compound  space group  case  theory  result
ordered BeSe0.25S0.75  P-43m  temperature: 300  Boltzmann equation in PET-MAD, on a structure that the potential relaxed and DFT didn't  isotropic average of the lattice thermal conductivity κ_l at 300 K from MLP-based BTE calculations 68.92 W m-1 K-1; maximum directional lattice thermal conductivity κ_lat at T = 300 K (BTE with MLIP force constants) 68.92 W m-1 K-1; MLIP-BTE phonon thermal conductivity at 300 K, minimised over all directions 68.92 W m-1 K-1; lattice thermal conductivity anisotropy ratio κ_max/κ_min at 300 K (BTE, machine-learned potential) 1.00; MLIP-BTE average κ_lat at 300 K with no isotope scattering 83.69 W m-1 K-1; mode-averaged relative phonon linewidth ⟨Γ/ω⟩ (MLFF + BTE, 300 K) 0.30 %
Mn3Ni5  Cmmm  -  r²SCAN, with independent particles  film k at 193 nm 1.88; optical constant n of the film at a wavelength of 193 nm 0.98